amorphous InGaZnO₄ surface model (OH coverage = 6.9 nm⁻²), band of the Ga-O stretch of O bonded to Ga and W (one mode per cell) at the reacting site before the step O-WF5* + H2O → O-WF4(OH)* + HF (earlier: WF6 binds at O-H and loses F as HF), in-plane cell area of 1.2 nm² | PBEsol (remark: not checked against measurements; one small patch, and a learned potential made the glass; less sure, as it couples to atoms that were held) | infrared intensity per cell for polarization perpendicular to the surface 18 km/mol
hydroxylated monoclinic HfO₂(1̄11) with terminal and bridging OH densities of 2.3 and 2.3 nm⁻² respectively, band of the bend of OH bonded to two Hf (the higher in wavenumber of 2 such; one mode per cell) at the reacting site before the step O-MoF5* + H2O → O-MoF4(OH)* + HF (earlier: MoF6 binds at O-H and loses F as HF), in-plane cell area of 1.3 nm² | PBEsol (remark: not checked against measurements; other bonds also changed, which the equation doesn't show) | infrared intensity per cell for polarization perpendicular to the surface 12 km/mol
Si(100)-(2×1), with one H on each dimer atom, band of the symmetric Si-Cl stretch of Cl bonded to Si (mixed with the Si-Si stretch of Si bonded to three Cl and Si; motion of the slab's own bonds; one mode per cell) at the reacting site after the step Si-H* + SiCl4 → Si-SiCl3* + HCl, 1.2 nm² cell | rev-vdW-DF2 (remark: not checked against measurements; the product may have lower forms; less sure, as it couples to atoms that were held) | infrared intensity per cell for polarization perpendicular to the surface 8.8 km/mol
bare Ru(0001) surface, band of the rock of CH3 bonded to C (mixed with the antisymmetric N-C stretch of CH bonded to two C and N; the highest in wavenumber of 5 such; 2 modes per cell) at the reacting site after the step SiH3(NiPr2) → SiH3* + NiPr2*, in-plane cell area of 1.0 nm² | PBEsol (remark: not checked against measurements; the product may have lower forms) | infrared intensity per cell for polarization perpendicular to the surface 2.7 km/mol
hydroxylated monoclinic ZrO₂(001) slab carrying 7.5 bridging OH groups per square nanometer, band of the Mo-O stretch of O bonded to Mo and Zr (one mode per cell) at the reacting site after the step O-H* + MoO2Cl2 → O-MoO2Cl* + HCl, in-plane cell area of 1.1 nm² | rev-vdW-DF2 (remark: not checked against measurements; the product may have lower forms) | infrared intensity per cell for polarization perpendicular to the surface 14 km/mol
(101)-oriented alpha-cristobalite SiO₂ with 4.9 Q3 Si-OH surface sites per nm², band of the symmetric C-H stretch of CH3 bonded to Si (2 modes per cell) at the reacting site after the step O-H* + SiMe3(NC4H8) → O-SiMe2(NC4H8)* + CH4, in-plane cell area of 1.6 nm² | PBEsol (remark: not checked against measurements; the product may have lower forms) | infrared intensity per cell for polarization perpendicular to the surface 3.2 km/mol
β-Si₃N₄(0001) surface terminated with 6.0 NH₂ and 6.0 NH per nm², band of the N-H stretch of weakly hydrogen-bonded NH bonded to two Si (3 modes per cell) at the reacting site before the step N-H* + HfCl4 → N-HfCl3* + HCl, in-plane cell area of 1.5 nm² | r2SCAN+rVV10 (remark: not checked against measurements) | infrared intensity per cell for polarization perpendicular to the surface 34 km/mol
hydroxylated hexagonal La2O3(0001), with 10.0 OH per nm², band of the Hf-O stretch of O bonded to Hf and three La (mixed with the La-O stretch of O bonded to Hf and three La; one mode per cell) at the reacting site after the step O-H* + HfCl4 → O-HfCl3* + HCl, 1.2 nm² cell | rev-vdW-DF2 (remark: not checked against measurements; one of several forms of this termination; the product may have lower forms) | infrared intensity per cell for polarization perpendicular to the surface 37 km/mol
OH-terminated α-Al₂O₃(0001) with 15.3 bridging OH nm⁻², band of the bend of CH bonded to two C and Ru (mixed with the C-C stretch of CH bonded to two C and Ru; the 2nd highest in wavenumber of 5 such; 2 modes per cell) at the reacting site after the step O-H* + RuCp2 → O-Ru(C5H5)* + CpH, in-plane cell area of 1.4 nm² | r2SCAN+rVV10 (remark: not checked against measurements; the product may have lower forms) | infrared intensity per cell for polarization perpendicular to the surface 0.5 km/mol
AlN(101̄0) fully covered with Al–NH₂ and N–H groups (one adsorbate per top-layer Al or N), band of the bend of NH bonded to Al and Hf (mixed with the Al-N stretch of NH2 bonded to Al; the higher in wavenumber of 2 such; one mode per cell) at the reacting site after the step N-H* + N-Hf(NH2)3* → (N)2Hf(NH2)2* + NH3 (earlier: HfCl4 binds at N-H and loses Cl as HCl, then NH3 replaces the grafted group's Cl with NH2, releasing HCl (three times)), in-plane cell area of 0.9 nm² | PBEsol (remark: not checked against measurements; the product may have lower forms; rough, from few k-points) | total in-plane IR intensity per cell (both components added) 620 km/mol
GaN(101̄0) fully covered with Ga–NH₂ and N–H groups (one adsorbate per top-layer Ga or N), band of the rock of NH2 bonded to Ga and Hf (one mode per cell) at the reacting site after the step N-H* + HfCl4 → N-HfCl3* + HCl, in-plane cell area of 1.0 nm² | rev-vdW-DF2 (remark: not checked against measurements; the product may have lower forms) | infrared intensity per cell for polarization perpendicular to the surface 5.9 km/mol
bare Mo(110), band of the in-plane vibration of H bonded to three Mo (mixed with the up-and-down vibration of H bonded to three Mo; the higher in wavenumber of 2 such; one mode per cell) at the reacting site before the step OMe* + H* → MeOH (earlier: MeOH dissociates at a bond to H), 1.1 nm² cell | r2SCAN+rVV10 (remark: not checked against measurements) | infrared intensity per cell for polarization perpendicular to the surface 0.3 km/mol
bare W(110) surface, band of the skeletal bend at C bonded to three C and Ru (the 2nd highest in wavenumber of 3 such; 2 modes per cell) at the reacting site after the step Ru(dmbd)(CO)3 → Ru(dmbd)(CO)2* + CO* (dmbd = 2,3-dimethylbutadiene), in-plane cell area of 1.1 nm² | rev-vdW-DF2 (remark: not checked against measurements; the product may have lower forms) | infrared intensity per cell for polarization perpendicular to the surface 0.2 km/mol
bare Ir(111) surface, band of the scissor of NH2 bonded to two Ir (2 modes per cell) at the reacting site after the step N2H4 → NH2* + NH2* (N2H4 dissociates at its N-N bond), in-plane cell area of 1.0 nm² | rev-vdW-DF2 (remark: not checked against measurements; the product may have lower forms) | infrared intensity per cell for polarization perpendicular to the surface 55 km/mol
otherwise H-terminated 4H-SiC(112̄0), band of the rock of SiH3 bonded to C (mixed with the motion of the slab's own bonds; the lower in wavenumber of 2 such; one mode per cell) at the reacting site after the step SiH4(g) → SiH3* + H* (at two bonded surface atoms (bare Si and bare C)), in-plane cell area of 1.1 nm² | rev-vdW-DF2 (remark: not checked against measurements; the product may have lower forms; less sure, as it couples to atoms that were held) | infrared intensity per cell for polarization perpendicular to the surface 0.7 km/mol
dimerized Ge(100) slab (2×1 reconstruction, one terminal H per dimer atom), band of the antisymmetric C-H stretch of CH3 bonded to N (the higher in wavenumber of 2 such; 3 modes per cell) at the reacting site after the step Ge-H* + Hf(NMe2)4 → Ge-Hf(NMe2)3* + HNMe2, in-plane cell area of 1.3 nm² | PBEsol (remark: not checked against measurements; the product may have lower forms) | infrared intensity per cell for polarization perpendicular to the surface 3.2 km/mol